Computed values

subsurface interstitial C under the W(110) surface, 1.8 C atoms/nm², most stable site up to 2.15 Å deep by BEEF-vdW on rescaled rev-vdW-DF2 geometries (remark: the same calculation in rev-vdW-DF2 missed its lab check on pure metals) => C absorption energy relative to CH<sub>4</sub>(g) − 2 H<sub>2</sub>(g) (negative if exothermic) 2.22 eV, relative energy vs. surface C 1.33 eV
subsurface N interstitial in Ta(110), 1.6 N atoms/nm², most stable site up to 2.15 Å deep by RPBE on rescaled rev-vdW-DF2 geometries (remark: the same calculation in rev-vdW-DF2 missed its lab check on pure metals) => energy of absorption per N atom from NH<sub>3</sub> gas with release of 3/2 H<sub>2</sub> gas (negative if exothermic) -0.97 eV, relative energy vs. surface N 0.75 eV